{"formula": "triclinic C28H20CuN6O8S2", "sg": "No. 2", "xc": "r2SCAN+rVV10", "conduction-band density-of-states effective mass [m_e]": 13, "conduction band effective density of states Nc at 300 K [cm^-3]": 1.1e+21, "energy distance to the next-lowest conduction band with the same spin orientation [eV]": 0.07, "exchange splitting between the conduction band minima of the two spin channels [eV]": 0.01, "effective mass of holes [m_e]": 22, "valence band DOS mass [m_e]": 6.9}